Simulation summary

α-cristobalite SiO<sub>2</sub>(101) with a single-silanol surface concentration of 4.9 × 10¹⁴ cm⁻², reaction O-AlH2(NEtMe2)* + H2O → O-AlH(OH)(NEtMe2)* + H2 (co-reactant's ligand exchange; following O-H* + AlH3(NEtMe2) → O-AlH2(NEtMe2)* + H2; the grafted Al is bonded to one O of the surface), 1.63 nm² cell by rev-vdW-DF2//r2SCAN+rVV10 (remark: not checked against measurements) -> adsorption energy E<sub>ads</sub> of the reactant (negative = exothermic) -0.71 eV, E<sub>rxn</sub> (non-interacting reactants to non-interacting products) -1.53 eV, E(adsorbed products before desorption) − E(separated reactants) -1.60 eV, desorption energy E<sub>des</sub> of the gaseous product 0.07 eV